Computed values

ordered AgAlSe₀.₅S₁.₅ (space group No. 5)
functional: DD-r2SCANH with spin-orbit coupling
excess of the least direct gap over the band gap by DD-r2SCANH: 0.01 eV

zincblende magnesium telluride
functional: DD-r2SCANH with spin-orbit coupling
excess of the least direct gap over the band gap by DD-r2SCANH: 0.00 eV

Ba₃In₂O₆ (space group No. 139)
functional: DD-r2SCANH with spin-orbit coupling
excess of the least direct gap over the band gap by DD-r2SCANH: 0.72 eV

lithium scandate (space group No. 141)
functional: DD-r2SCANH
excess of the least direct gap over the band gap by DD-r2SCANH: 0.02 eV

BKMgO₃ (space group No. 198)
functional: DD-r2SCANH
excess of the least direct gap over the band gap by DD-r2SCANH: 0.15 eV

stannite-type CuGaS₄Zn₂
functional: DD-r2SCANH with spin-orbit coupling
excess of the least direct gap over the band gap by DD-r2SCANH: 0.00 eV

Lu3AlO6 (space group R-3)
functional: DD-r2SCANH with spin-orbit coupling
excess of the least direct gap over the band gap by DD-r2SCANH: 0.16 eV

Ca₂O₇Si₂Zn (space group No. 113)
functional: DD-r2SCANH with spin-orbit coupling
excess of the least direct gap over the band gap by DD-r2SCANH: 0.37 eV

BeCdGe₂P₄ (space group No. 82)
functional: DD-r2SCANH with spin-orbit coupling
excess of the least direct gap over the band gap by DD-r2SCANH: 0.30 eV

Cd₂CuGaS₄ (space group No. 121)
functional: DD-r2SCANH with spin-orbit coupling
excess of the least direct gap over the band gap by DD-r2SCANH: 0.00 eV

CuOSeY (space group No. 129)
functional: DD-r2SCANH with spin-orbit coupling
excess of the least direct gap over the band gap by DD-r2SCANH: 0.00 eV

BeGa₂S₄ (space group No. 121)
functional: DD-r2SCANH with spin-orbit coupling
excess of the least direct gap over the band gap by DD-r2SCANH: 0.00 eV

α-germanium monosulfide
functional: DD-r2SCANH with spin-orbit coupling
excess of the least direct gap over the band gap by DD-r2SCANH: 0.00 eV

Al₄As₃CdPSe (space group No. 160)
functional: DD-r2SCANH with spin-orbit coupling
excess of the least direct gap over the band gap by DD-r2SCANH: 0.37 eV

BeMgN₄Si₂ (space group No. 82)
functional: DD-r2SCANH
excess of the least direct gap over the band gap by DD-r2SCANH: 0.23 eV

potassium beryllium phosphate (space group No. 33)
functional: DD-r2SCANH
excess of the least direct gap over the band gap by DD-r2SCANH: 0.00 eV

titanium nitride fluoride (space group No. 59)
functional: DD-r2SCANH
excess of the least direct gap over the band gap by DD-r2SCANH: 0.00 eV

Ag₂CdGeSe₄ (space group No. 82)
functional: DD-r2SCANH with spin-orbit coupling
excess of the least direct gap over the band gap by DD-r2SCANH: 0.00 eV

Zn3InGaO6 (space group R3m)
functional: DD-r2SCANH with spin-orbit coupling
excess of the least direct gap over the band gap by DD-r2SCANH: 0.00 eV

Cd₂MgS₃ (space group No. 36)
functional: DD-r2SCANH with spin-orbit coupling
excess of the least direct gap over the band gap by DD-r2SCANH: 0.00 eV

hafnium carbodiimide (space group No. 60)
functional: DD-r2SCANH with spin-orbit coupling
excess of the least direct gap over the band gap by DD-r2SCANH: 0.00 eV

Ba₂O₅W (space group No. 62)
functional: DD-r2SCANH with spin-orbit coupling
excess of the least direct gap over the band gap by DD-r2SCANH: 0.05 eV

CaP₄Si₂Zn (space group No. 82)
functional: DD-r2SCANH with spin-orbit coupling
excess of the least direct gap over the band gap by DD-r2SCANH: 0.02 eV

KNaSe (space group Pnma)
functional: DD-r2SCANH with spin-orbit coupling
excess of the least direct gap over the band gap by DD-r2SCANH: 0.00 eV

SrSiF6 (space group R-3)
functional: DD-r2SCANH with spin-orbit coupling
excess of the least direct gap over the band gap by DD-r2SCANH: 0.19 eV

CaY2BeO5 (space group Pnma)
functional: DD-r2SCANH with spin-orbit coupling
excess of the least direct gap over the band gap by DD-r2SCANH: 0.00 eV

Al₂Ge₂O₇ (space group No. 14)
functional: DD-r2SCANH with spin-orbit coupling
excess of the least direct gap over the band gap by DD-r2SCANH: 0.00 eV

ZnSc2S4 (space group Fd-3m)
functional: DD-r2SCANH with spin-orbit coupling
excess of the least direct gap over the band gap by DD-r2SCANH: 0.00 eV

BaF₇GaZn (space group No. 14)
functional: DD-r2SCANH with spin-orbit coupling
excess of the least direct gap over the band gap by DD-r2SCANH: 0.02 eV

barium zinc niobate (space group No. 65)
functional: DD-r2SCANH with spin-orbit coupling
excess of the least direct gap over the band gap by DD-r2SCANH: 0.34 eV

AgNa₃Se₂ (space group No. 72)
functional: DD-r2SCANH with spin-orbit coupling
excess of the least direct gap over the band gap by DD-r2SCANH: 0.00 eV

LiNb3Cl8 (space group Cmce)
functional: DD-r2SCANH with spin-orbit coupling
excess of the least direct gap over the band gap by DD-r2SCANH: 0.00 eV